Calculations on CaNbB₄ [P6/mmm] (temperature: 1600) with PET-MAD yield a maximum minus minimum axial CTE (300–1600 K, uMLIP MD) of 2.9 10⁻⁶/K.